Computed values

the aqueous cleavage of the Si-N bond of SiF3-N(CH3)2 (a cluster model of SiCN) by HF, 3 further explicit waters, etchant at 1 mol/L, associative path by LC-ωPBE-D3(BJ)/SMD//B3LYP-D4 (remark: this method missed its lab check; no saddle was found, so a constrained structure stands in for it) -> Gibbs energy of the fourth transition state relative to the separated reactants (Si-N breaks, 25 °C) -16.4 kJ/mol
the aqueous cleavage of the Ti-N bond of Ti(NH2)3-NHTi(NH2)3 (a cluster model of a nitrogen-rich nitride of Ti) by H2O2 (keeping its O-O bond), 3 further explicit waters, etchant at 1 mol/L, a path on which the metal first binds the new group by ωB97M-V/C-PCM//B3LYP-D4 (remark: this method missed its lab check; includes the metal's uptake of water; the metal may hold too few waters; forms with a further bridge, which can be much lower, were left out) -> Gibbs energy of the fourth transition state relative to the separated reactants (Ti-N breaks, 25 °C) -404.9 kJ/mol
Si-O bond-breaking step in wet etching of Ga silicate by aqueous H₃PO₄ (cluster model SiF₃-OGa(OH)₂(H₂O)), 3 further explicit waters, etchant at 1 mol/L, associative path by LC-ωPBE-D3(BJ)/SMD//B3LYP-D4 (remark: this method missed its lab check; in ωB97M-V/SMD it lies below a neighboring minimum, so is no barrier from that side; includes the metal's uptake of water; the metal may hold too few waters; forms with a further bridge, which can be much lower, were left out) -> Gibbs energy of the fourth transition state relative to the separated reactants (2 H transfers, 25 °C) -17.6 kJ/mol
reaction of H₃PO₄ with the hafnium silicate model compound HfF₃-OSi(OH)₃ to break the Hf–O bond under aqueous conditions, 3 further explicit waters, etchant at 1 mol/L, a path on which the metal first binds the new group by ωB97M-V/C-PCM//B3LYP-D4 (remark: this method missed its lab check; includes the metal's uptake of water; the metal may hold too few waters; forms with a further bridge, which can be much lower, were left out) -> Gibbs energy of the fourth transition state relative to the separated reactants (Hf-O breaks, 25 °C) -101.2 kJ/mol
aqueous-phase rupture of the Si–O linkage by the OH⁻ ion in aluminum silicate modeled as the cluster SiF₃-OAl(OH)₂(H₂O), 3 further explicit waters, etchant at 1 mol/L, associative path by PBE0-D3(BJ)/SMD//B3LYP-D4 (remark: this method missed its lab check; no saddle was found, so a constrained structure stands in for it; includes the metal's uptake of water; the metal may hold too few waters; forms with a further bridge, which can be much lower, were left out) -> Gibbs energy of the fourth transition state relative to the separated reactants (Si-O breaks, 25 °C) -39.7 kJ/mol
Si–Si bond scission by HF₂⁻ in water for the silicon model cluster Si(SiH₃)F₂–SiH₃, 6 further explicit waters, etchant at 1 mol/L, associative path by PBE0-D3(BJ)/SMD//B3LYP-D4 (remark: this method missed its lab check; in ωB97M-V/SMD it lies below a neighboring minimum, so is no barrier from that side) -> Gibbs energy of the fourth transition state relative to the separated reactants (2 H transfers, 25 °C) 28.2 kJ/mol
HF₂⁻-driven scission of the Si–P bond of SiF₃–PH₂, a cluster model of P-doped silicon, in aqueous solution, 3 further explicit waters, etchant at 1 mol/L, associative path by DLPNO-CCSD(T)/CBS//B3LYP-D4 plus ωB97M-V/SMD solvation (remark: this method missed its lab check; in ωB97M-V/SMD it lies below a neighboring minimum, so is no barrier from that side) -> Gibbs energy of the fourth transition state relative to the separated reactants (Si-P breaks, 25 °C) -112.9 kJ/mol
B–O bond cleavage in B(OH)₂-OSi(OH)₃ (a borosilicate glass cluster model) by HF in aqueous solution, 1 further explicit water, etchant at 1 mol/L, associative path by LC-ωPBE-D3(BJ)/SMD//B3LYP-D4 (remark: this method missed its lab check; in ωB97M-V/SMD it lies below a neighboring minimum, so is no barrier from that side) -> Gibbs energy of the fourth transition state relative to the separated reactants (B-O breaks, 25 °C) 43.6 kJ/mol
Si–Si bond scission by NH₂O⁻ in water for the silicon model cluster SiH(SiH₃)F–SiH₃, 3 further explicit waters, etchant at 1 mol/L, associative path by r2SCAN-D4/SMD//B3LYP-D4 (remark: this method missed its lab check; in ωB97M-V/SMD it lies below a neighboring minimum, so is no barrier from that side) -> Gibbs energy of the fourth transition state relative to the separated reactants (H transfer, 25 °C) 9.1 kJ/mol
wet-etch scission of the Si-Si bond of the Si-rich SiN_x model cluster SiH₂(NH₂)-SiH₃ by HF, 3 further explicit waters, etchant at 1 mol/L, associative path by r2SCAN-D4/SMD//B3LYP-D4 (remark: this method missed its lab check; in ωB97M-V/SMD it lies below a neighboring minimum, so is no barrier from that side) -> Gibbs energy of the fourth transition state relative to the separated reactants (2 H transfers, 25 °C) 13.3 kJ/mol
wet-etch step in which HF and H₃O⁺ in water jointly break the Si-N bond of the SiCN cluster model Si(NH₂)₃-N(CH₃)SiH₃, 3 further explicit waters, etchant at 1 mol/L, its parts already together, associative path by PBE0-D3(BJ)/SMD//B3LYP-D4 (remark: this method missed its lab check) -> Gibbs energy of the fourth transition state relative to the separated reactants (Si-F forms, 25 °C) -73.7 kJ/mol, Gibbs energy of the fourth intermediate relative to the separated reactants (adduct, 25 °C) -145.9 kJ/mol, Gibbs energy of the sixth transition state relative to the separated reactants (H transfer, 25 °C) -115.4 kJ/mol, Gibbs energy of the sixth intermediate relative to the separated reactants (adduct, 25 °C) -120.0 kJ/mol, Gibbs energy of the seventh transition state relative to the separated reactants (Si-N breaks, 25 °C) -102.7 kJ/mol
the aqueous oxidation of the In-P bond of In(OH)2(H2O)-PH2 (a cluster model of InP) by H2O2, 3 further explicit waters, etchant at 1 mol/L, multistep oxidation by LC-ωPBE-D3(BJ)/SMD//B3LYP-D4 (remark: this method missed its lab check; includes the metal's uptake of water; the metal may hold too few waters) -> Gibbs energy of the fourth transition state relative to the separated reactants (2 H transfers, 25 °C) -308.0 kJ/mol, Gibbs energy of the fifth transition state relative to the separated reactants (In-P breaks, 25 °C) -294.8 kJ/mol
Si-N bond breaking by 2 HF (aqueous, Si3N4 cluster model Si(NH₂)F₂-NHSiH₃), 3 further explicit waters, etchant at 1 mol/L, its parts already together, associative path by DLPNO-CCSD(T)/CBS//B3LYP-D4 plus ωB97M-V/SMD solvation (remark: this method missed its lab check; no saddle was found, so a constrained structure stands in for it) -> Gibbs energy of the fourth transition state relative to the separated reactants (Si-N breaks, 25 °C) -72.3 kJ/mol
cleavage of the Sc–O bond by aqueous HF₂⁻ in the Sc(OH)F(H₂O)-OSc(OH)₂(H₂O) cluster model of Sc₂O₃, 3 further explicit waters, etchant at 1 mol/L, a path on which the metal first binds the new group by ωB97M-V/SMD//B3LYP-D4 (remark: this method missed its lab check; includes the metal's uptake of water; the metal may hold too few waters; forms with a further bridge, which can be much lower, were left out) -> Gibbs energy of the fourth transition state relative to the separated reactants (Sc-O breaks, 25 °C) -102.2 kJ/mol, Gibbs energy of the product complex relative to the separated reactants (25 °C) -131.1 kJ/mol
cleavage of the Si-N bond in SiF₃-N(SiH₃)₂ (a Si3N4 model cluster) by aqueous F⁻, 1 further explicit water, etchant at 1 mol/L, associative path by r2SCAN-D4/SMD//B3LYP-D4 (remark: this method missed its lab check; with so few waters the separated reactants lie too high, so the etchant seems too reactive) -> Gibbs energy of the fourth transition state relative to the separated reactants (Si-N breaks, 25 °C) -69.7 kJ/mol, Gibbs energy of the product complex relative to the separated reactants (25 °C) -97.2 kJ/mol
H₃PO₄-mediated Si–O bond hydrolysis in Si(OSiH₃)F₂–OSiH₃ (SiO₂ cluster model) in water, 3 further explicit waters, etchant at 1 mol/L, associative path by ωB97M-V/C-PCM//B3LYP-D4 (remark: this method missed its lab check) -> Gibbs energy of the fourth transition state relative to the separated reactants (Si-O breaks, 25 °C) 59.0 kJ/mol